Computed values

A nanosheet of SiBiTe3 (space group No. 162) (1L) was studied in r²SCAN+D3(BJ), where its hole mass (harmonic mean over directions) equals 0.816 m_e.
Within PET-OMat-S (machine-learned potential), AgIr3Sc4 (space group No. 166) is found to have a lowest optical phonon at the zone centre (negative if imaginary) of 78.99 cm⁻¹.